MACE-MPA-0 (machine-learned potential) gives Sr2ZnN2O8 (C2/m) a softest optical mode frequency at q = 0 (negative if unstable) of 58.81 1/cm.

PET-OMat-S (machine-learned potential) predicts that ordered Ta0.5Nb0.5Co2Mo (P-4m2) has a softest optical mode frequency at q = 0 (negative if unstable) of 46.86 1/cm.

DFT-PBEsol gives MnRh2In (P4/mmm) a softest optical mode frequency at q = 0 (negative if unstable) of 130.1 1/cm.

SevenNet-l3i5 (machine-learned potential) gives LiNi2Al (P4/mmm) a softest optical mode frequency at q = 0 (negative if unstable) of 171.8 1/cm.

In experiments on BeO (P63mc), the electronic permittivity is 2.9 (from n squared). In experiments on BeO (bromellite, P63mc), the size of the birefringence is 0.015 (at 589 nm). In experiments on BeO (hexagonal, P63mc), the refractive index is 1.719 (293 K). DFT (LDA) predicts that BeO (P42/mnm) has a softest optical mode frequency at q = 0 (negative if unstable) of 180.8 1/cm, a direction-averaged optical dielectric constant of 3.014, a directionally averaged long-wavelength refractive index of 1.736 and a refractive index difference ne − no of -0.014.

SevenNet-0 (machine-learned potential) gives Fe5Ru4Si3 (Imm2) a softest optical mode frequency at q = 0 (negative if unstable) of 44.91 1/cm.

DFT-r2SCAN predicts that Sc2GeO5 (C2/c) (+2% uniaxial deformation along [010], cell otherwise fixed) has a softest optical mode frequency at q = 0 (negative if unstable) of 100.2 1/cm, a direction-averaged optical dielectric constant of 3.675 and a directionally averaged long-wavelength refractive index of 1.917.

DFT (LDA) predicts that AgInSe2 (P3m1) has a softest optical mode frequency at q = 0 (negative if unstable) of 26.94 1/cm.